We ran PBEsol ΔSCF on r2SCAN+rVV10 geometries on a C atom (in C6H14NSi; bonded to 3 H and Si; one of 2 alike) of the adsorbed product of the step O-H* + SiMe3(NC4H8) → O-SiMe2(NC4H8)* + CH4 on amorphous SiO2 with 4.1 OH per nm² (coverage 0.69 per nm²) (remark: its lab check passed, but had no case like this; one small patch, and a learned potential made the glass; the surface is metastable, as it has a lower form; the product may have lower forms) and found that its C 1s binding energy (referenced to the vacuum level of the adsorbate-free surface, calibrated to one measured line) is 289.92 eV.